DFT results

dehydrated a-SiO₂ surface carrying free OH groups (1.4 per nm²) alongside strained, exposed Si atoms, C atom (in CO2; bonded to 2 O, and to O of the surface) of reacted CO2 (inserted into a surface Si-O bond), adsorbate coverage of 0.69 per nm² / r2SCAN on r2SCAN+rVV10 geometries (remark: one small patch, and a learned potential made the glass; the surface is metastable, as it has a lower form; other products may be lower) / initial-state Bader charge of C (no core hole) 2.30 e